First-principles data

[DD-r²SCAN] β-SiC, point defect Zn_{Si}, ground-state structure at each charge state q (remark: not checked against measurements): triply degenerate eigenvalue of the elastic dipole tensor (q = -2, E_F = E_v, > 0 for dilatation of the crystal) = 8.7 eV
[r²SCAN with HSE06 band edges] ZnSe, point defect Fe_{Zn} (remark: this method missed its lab check on levels): 0–0 transition energy for electron capture starting from charge state +1 = 1.66 eV, reorganization energy for electron capture by the q = +1 defect = 0.22 eV, mean energy of the phonons coupled to electron capture by a center of charge +1 = 24 meV, HR factor S, lower limit (e⁻ capture, charge state +1) = 9.1, classical ΔE_b for nonradiative electron capture at charge +1 = 2.38 eV, PL band width W(300 K) for electron capture by the +1 state = 0.26 eV
[harmonic transition-state theory on RPBE//rev-vdW-DF2] reaction SiH₄* + Cl* → SiH₃* + HCl* on Ni-terminated δ-Ni₂Si(100) (axes b < a < c): log10(k_f/s⁻¹) at 200 °C, per site at unit coverages = 3.0, log10(k_f/s⁻¹) at 300 °C, per site at unit coverages = 4.8, log10(k_f/s⁻¹) at 400 °C, per site at unit coverages = 6.0, log10(k_rev/s⁻¹) at 300 °C, per site at unit coverages = 9.0
[r²SCAN] TiSi (space group Pnma, orthorhombic), exchange of a host Si atom with a neighboring Si vacancy, hop length 3.42 Å, hop vector (0.5, 0, -0.21) in units of the lattice vectors a, b, c (remark: not checked against measurements): saddle-point energy relative to the initial state = 2.85 eV